First-principles data

At the r2SCAN+rVV10 level, La6S5 (No. 12) shows a width of hyperbolic range of 0.00 eV and a mean interband ε2 from 800 to 2500 nm of 30.
At the r2SCAN+rVV10 level, K3Ce3CrS8 (No. 166) shows a magnetic moment of 0.3 μB per atom.
According to r²SCAN, Ta6RhAu (Pm-3) has a states at Fermi level with spin-orbit coupling of 0.78 per eV per atom.
According to r²SCAN, Sr2Pd4Ge3As (No. 115) has a field gradient Vzz (Sr) of -0.95 ×10²¹ V/m², a field gradient's asymmetry (Sr) of 0.31, a quadrupole coupling size (Sr) of 6.99 MHz, a highest NQR line (Sr) of 1.16 MHz, a field gradient Vzz (As) of -11.3 ×10²¹ V/m² and a field gradient's asymmetry (As) of 0.00.
According to r²SCAN, Sn2P5O15 (No. 7) has an electrons per atom (filled shells, O 2p) of 4.8 and a band centre from the valence band top (filled shells, O 2p) of -4.73 eV.
At the HSE level, C17H14NOP (P-1) shows a calculated least direct gap of 3.68 eV and a calculated band gap with spin-orbit coupling of 3.64 eV.
At the r²SCAN level, La2YAl2 (No. 127) shows an interband ε2 (3 eV) of 6.7 and an interband ε2 (5 eV) of 6.6.
According to r²SCAN, Y3Cu (No. 62) has a volume of 28 Å³ per atom.
According to r²SCAN, A15 Ta3Sn has a wavelength (dip in reflectance) of 400 nm and a reflectance (dip in reflectance) of 47 %.
At the r²SCAN level, Ni14IrSn (Amm2) shows a magnetisation of 0.63 T and a spin polarisation at Fermi level of -68 %.
According to r²SCAN, Sc3RuAl3Ge2 (No. 189) has a nearest neighbours (Ru–Al) of 2.57 Å, a nearest neighbours (Al–Ge) of 2.61 Å and a nearest neighbours (Sc–Ru) of 2.79 Å.
At the r2SCAN+U level, NaIn2MoF8 (No. 12) shows an other spins edge below the valence band top of 0.35 eV and an other spins edge above the conduction band bottom of 0.03 eV.